First-principles data

Y2Pt6Al [C2/m, No. 12] by r2SCAN => shear modulus 57.4 GPa, Young's modulus 155 GPa, Poisson ratio 0.35, density 14.1 g/cm³, hydrostatic bulk modulus 167 GPa, universal anisotropy index 1.0